{"formula": "Au2SiTe4", "sg": "I-42m", "xc": "PET-OMat-S (machine-learned potential)", "incompressibility [GPa]": 27}